compound, symmetry, theory, θD from the mean sound velocity [K]
La6GeSe5, "C2/m, no. 12", GGA-PBEsol, 264.9